AgNi2AlO4 (space group I-42m), +2.4% (110) biaxial strain by DFT (PBEsol) (remark: doubtful: the cells may differ in a second way, such as a distortion that only some of them made, so their differences needn't come from the stated change; without LO-TO splitting) -> maximum zone-center phonon frequency (no LO-TO splitting) 692 cm⁻¹
HfNi2Si2 (space group I4/mmm) by r2SCAN meta-GGA (remark: without LO-TO splitting) -> maximum zone-center phonon frequency (no LO-TO splitting) 517 cm⁻¹